Simulation summary

- ordered K0.5Rb2.5AgBr2 (C2/m): PET-MAD-S 1.6 (machine-learned potential) Hill shear modulus 5.76 GPa, Young's modulus (Voigt–Reuss–Hill average) 14.57 GPa, ν_VRH 0.264, longitudinal wave velocity of the polycrystalline aggregate 2.342 km/s, shear sound speed (polycrystalline) 1.326 km/s, elastic Debye temperature θ_D 126.0 K
- ordered InGaS2.5Se0.5 (C2): PET-OMat-S+D3(BJ) (machine-learned potential) Hill shear modulus 22.32 GPa, Young's modulus (Voigt–Reuss–Hill average) 61.16 GPa, ν_VRH 0.370, longitudinal wave velocity of the polycrystalline aggregate 4.713 km/s, shear sound speed (polycrystalline) 2.139 km/s, elastic Debye temperature θ_D 261.4 K
- SrSb4O6Br2 (I4/mmm): rVV10 Hill shear modulus 20.32 GPa, Young's modulus (Voigt–Reuss–Hill average) 53.44 GPa, elastic constant C11 124.7 GPa, elastic constant C12 74.64 GPa, elastic constant C13 24.85 GPa, elastic constant C33 38.65 GPa
- Nb5Ir (C2/m): PET-MAD-S 1.6 (machine-learned potential) Hill shear modulus 47.18 GPa, Young's modulus (Voigt–Reuss–Hill average) 127.8 GPa, ν_VRH 0.355, longitudinal wave velocity of the polycrystalline aggregate 4.477 km/s, shear sound speed (polycrystalline) 2.124 km/s, elastic Debye temperature θ_D 274.7 K
- AgIn3As2S2 (P-4m2): PET-MAD-S 1.6 (machine-learned potential) Hill shear modulus 16.10 GPa, Young's modulus (Voigt–Reuss–Hill average) 43.96 GPa, elastic constant C11 89.41 GPa, elastic constant C12 30.64 GPa, elastic constant C13 46.39 GPa, elastic constant C33 65.25 GPa
- Sr5Bi2OTe (P4/mmm), on the lattice of Sr5Bi2OSe: DFT-PBEsol Hill shear modulus 25.33 GPa, Young's modulus (Voigt–Reuss–Hill average) 64.16 GPa, elastic constant C11 89.45 GPa, elastic constant C12 25.25 GPa, elastic constant C13 22.43 GPa
- copper(I) selenide (Cmcm): SevenNet-l3i5 (machine-learned potential) Hill shear modulus 15.26 GPa, Young's modulus (Voigt–Reuss–Hill average) 40.69 GPa, ν_VRH 0.333, longitudinal wave velocity of the polycrystalline aggregate 3.142 km/s, shear sound speed (polycrystalline) 1.571 km/s, elastic Debye temperature θ_D 198.6 K [expt.: Cu2Se (α, Fm-3m): Debye temperature = 235 K]
- TaW2Ga (Ama2): SevenNet-0 (machine-learned potential) Hill shear modulus 88.13 GPa, Young's modulus (Voigt–Reuss–Hill average) 238.8 GPa, ν_VRH 0.355, longitudinal wave velocity of the polycrystalline aggregate 4.951 km/s, shear sound speed (polycrystalline) 2.348 km/s, elastic Debye temperature θ_D 311.7 K
- ordered AlP0.5Sb0.5 (P3m1): DFT-PBEsol Hill shear modulus 33.90 GPa, Young's modulus (Voigt–Reuss–Hill average) 86.81 GPa, elastic constant C11 115.3 GPa, elastic constant C12 44.05 GPa, elastic constant C13 34.25 GPa
- Zr3Ge (Pm-3n), on the lattice of Nb3Ge: PET-OMat-S (machine-learned potential) Hill shear modulus 62.06 GPa, Young's modulus (Voigt–Reuss–Hill average) 167.6 GPa, elastic constant C11 319.7 GPa, elastic constant C12 120.8 GPa, elastic constant C44 44.81 GPa, ν_VRH 0.351
- silicon diselenide (P-3m1): rVV10 Hill shear modulus 24.12 GPa, Young's modulus (Voigt–Reuss–Hill average) 60.16 GPa, elastic constant C11 141.9 GPa, elastic constant C12 35.87 GPa, elastic constant C13 12.20 GPa
- Nb8Al (I4/mmm), on the lattice of Nb8In: PET-OMAD-S (machine-learned potential) Hill shear modulus 15.91 GPa, Young's modulus (Voigt–Reuss–Hill average) 45.86 GPa, elastic constant C11 140.2 GPa, elastic constant C12 132.4 GPa, elastic constant C13 113.3 GPa, elastic constant C33 177.0 GPa
- In6N2P3As (Cm): PET-OMat-S (machine-learned potential) Hill shear modulus 31.21 GPa, Young's modulus (Voigt–Reuss–Hill average) 81.23 GPa, ν_VRH 0.301, empirical Vickers hardness estimate 4.712 GPa, longitudinal wave velocity of the polycrystalline aggregate 4.540 km/s, shear sound speed (polycrystalline) 2.420 km/s
- HfMgTi2Bi2 (I4mm): DFT-r2SCAN Hill shear modulus 31.62 GPa, Young's modulus (Voigt–Reuss–Hill average) 83.51 GPa, elastic constant C11 112.8 GPa, elastic constant C12 61.60 GPa, elastic constant C13 51.82 GPa, elastic constant C33 143.6 GPa
- ZnAl4As4Te (R3m), on the lattice of ZnAl4As4Se: DFT-r2SCAN Hill shear modulus 40.56 GPa, Young's modulus (Voigt–Reuss–Hill average) 104.8 GPa, elastic constant C11 147.5 GPa, elastic constant C12 56.91 GPa, elastic constant C13 48.42 GPa
- Fe7Ru (Fm-3m): SevenNet-l3i5 (machine-learned potential) Hill shear modulus 52.28 GPa, Young's modulus (Voigt–Reuss–Hill average) 142.1 GPa, elastic constant C11 179.5 GPa, elastic constant C12 163.0 GPa, elastic constant C44 137.2 GPa, ν_VRH 0.359